Computed values

InV5B2 in Immm, no. 71 | MACE-MPA-0 (machine-learned potential) | formation energy: -0.15 eV/atom
MgHg2Zn2Se5 in I-4m2, In substituting for Zn, 1 in 10 | HSE06 (remark: doubtful: it includes the strain energy of another functional's geometry) | substitution energy: 1.19 eV
TiCaF6 in Fm-3m, no. 225, (001)-oriented surface, t_film = 16.5 Å | r2SCAN | ionization energy: 9.88 eV
FeN4 in P-1, (110) surface, 3.6 Å film | HSE06 | ionization energy: 5.18 eV
Al4Ga3N7 in R3m, no. 160, P-for-N substitution (PN) (site 7 of 7), dopant: P, 14.3% | AM05 | calculated gap between filled and empty levels: 0.000 eV
V3HfC4 in R-3m, no. 166, (11-20)-oriented surface, t_film = 7.5 Å | BLYP | work function: 3.27 eV
CaNbIr2Al in F222 | LDA | density of states within about 0.4 eV of the Fermi level: 0.733 states/eV per atom
AlIn2PSb2 in P3m1, no. 156, neutral In monovacancy (VIn) (site 2 of 4), 48-site supercell, all Δμ = 0 relative to the elemental phases | r2SCAN | formation energy: 2.79 eV
AuCa2Ge2 in C2/m, no. 12 | r2SCAN | density of states within about 0.4 eV of the Fermi level: 0.281 states/eV per atom
orthorhombic InAgS2, (100)-oriented surface, t_film = 14.0 Å | HSEsol | electron affinity: 4.67 eV
ordered In0.2Ga0.8As0.8Sb0.2 in Imm2, no. 44, (010)-oriented surface, t_film = 8.3 Å | HSE06 | electron affinity: 3.71 eV
Ga2MoNb2 in P4/mbm, no. 127, (100)-oriented surface, t_film = 10.1 Å | optB88-vdW (remark: doubtful: it includes the strain energy of another functional's geometry) | surface energy: 2.33 J/m2
InTi4CuSe8 in I-4m2, no. 119, neutral Se monovacancy (VSe) (next to 1 In and 3 Ti), 28-atom supercell | HSE06 | density of states within about 0.4 eV of the Fermi level: 0.034 states/eV per atom | spin polarisation near the Fermi level: 89.70 % | net spin moment of the cell: 8 μB | largest spin moment on one atom: 0.925 μB
2H-CuScO2, Mo-for-Sc substitution (MoSc), 1 of 8 replaced | r2SCAN | substitution energy: 5.49 eV
ordered BeGeP0.5As1.5 in C2, no. 5 | r²SCAN-L (remark: doubtful: it includes the strain energy of another functional's geometry) | formation energy: -0.25 eV/atom
Pt4SrSb6 in C2/c, no. 15 | r2SCAN | formation energy: -0.70 eV/atom
CuRhIrBa in R3m, no. 160 | PET-OMat-S (machine-learned potential) | shear modulus (Hill average): 28.25 GPa | Young's modulus (Hill average): 75.56 GPa | elastic constant C11: 199.1 GPa | elastic constant C12: 89.74 GPa | elastic constant C13: 21.75 GPa | elastic constant C33: 101.2 GPa
PbSr4Se5 in I4/m, no. 87, (100)-oriented surface, t_film = 4.9 Å | r2SCAN | ionization energy: 4.34 eV
CaY2Cu6 in P6/mmm, neutral Y vacancy, 27-atom cell, from the pure elements | r2SCAN | formation energy: 3.36 eV
ordered Cd0.25Mg0.25Hg0.5S0.75Se0.25 in Pm, no. 6 | r2SCAN | mean electron effective mass: 0.09 m_e
AlAg6Mg in P4/mmm, no. 123, neutral Al monovacancy (VAl), 32-site supercell, all Δμ = 0 relative to the elemental phases | PBEsol | formation energy: 1.35 eV
KHS in R3m, no. 160, (11-20)-oriented surface, t_film = 7.4 Å | HSE06 | surface energy: 0.21 J/m2
HfCaLi2F8 in I-4, no. 82, neutral native Hf interstitial (Hf_i), 24-atom supercell | vdW-DF | net spin moment of the cell: 2 μB
In2ScYN4 in P4mm, no. 99 | HSE12s | calculated band gap: 1.72 eV
V3S2 in I4/mmm, no. 139, freestanding sheet, 1 ML | r²SCAN+D3(BJ) | cleavage energy: 0.78 J/m2
GaIr2Ti in I4/mmm, no. 139 | PET-MAD-S 1.6 (machine-learned potential) | lowest optical phonon at the zone centre (negative if imaginary): 111.0 cm⁻¹
Ti2Hf3C2N3 in Imm2, no. 44, (010)-oriented surface, t_film = 6.7 Å | r2SCAN | surface energy: 1.64 J/m2
CeSrN2 in R-3m, no. 166, (10-10)-oriented surface, t_film = 10.4 Å | r2SCAN | surface energy: 1.92 J/m2
Ir2EuSi2 in I4/mmm, no. 139, (100)-oriented surface, t_film = 4.1 Å | HSE06 | work function: 4.31 eV
Cs2AgNbSe4 in Fddd, W substituting for Nb, 1 in 4 | LDA | net spin moment of the cell: 1 μB | largest spin moment on one atom: 0.648 μB
ordered KHfBr0.5Cl2.5 in Amm2, no. 38 | r2SCAN | mean distance from Br to its 2 nearest neighbours: 2.767 Å
Si4Ge3Sn in C2, C substituting for Sn, 1 in 6 | vdW-DF3-opt2 (remark: doubtful: it includes the strain energy of another functional's geometry) | substitution energy: 0.53 eV